Computed values

| formula | system | theory | remark | d_min(O–Mo) [angstrom] | longest O–Mo bond [angstrom] | bond length between surface O and adsorbate W [angstrom] |
|---|---|---|---|---|---|---|
| half-monolayer (2×1) phase of O in triply coordinated sites on Mo(110) | surface O atom (bonded to 3 Mo, and to W of the adsorbate; level with the adsorbate-free surface's top heavy atom; one of 2 alike) beside reacted WCl5 (split into Cl4W (on Mo and O) and Cl (on Mo)), 0.89 nm⁻² coverage | r²SCAN+rVV10 | other products may be lower | 2.05 | 2.11 | 2.11 |